Calculated properties

Within PBEsol, F diffusion along the coincidence interface of Mo(110) with Si-terminated 3C-SiC(111) (matched at 6:5 surface cells, rotated by 19.5°, SiC strained by 2.3% and 0.2%) (remark: the same calculation in r2SCAN missed its lab check; an idealized interface) is found to have a substitutional fluorine energy relative to the most stable fluorine state there of 0.08 eV and an interstitial F energy relative to the most stable F site there of 0.00 eV.

Within RPBE, F diffusion in bulk W (remark: the same calculation in r2SCAN missed its lab check) is found to have a substitutional fluorine energy relative to the most stable fluorine state there of 0.00 eV and an interstitial F energy relative to the most stable F site there of 0.81 eV.